Simulation summary

r2SCAN predicts that an O atom (bonded to 1 In, 1 Ga and 1 Zn; 2.93 Å from the defect) at interstitial H (charge -1; as H on metal; nearest metals Ga at 1.7 Å, Zn at 1.8 Å, Ga at 2.9 Å, Zn at 2.9 Å and Ga at 3.2 Å) in amorphous form of InGaZnO₄ (remark: not checked against measurements; a learned potential made the glass; usually not the lowest form at this charge; without the cell's charged background, about 0.2 eV higher per unit of positive charge; with the core hole its sign may differ) has an initial-state O 1s core-level binding energy shift relative to the O average in the defect-free film of -0.36 eV and an initial-state ΔBE(O 1s) vs. the same atom without the defect of -0.04 eV.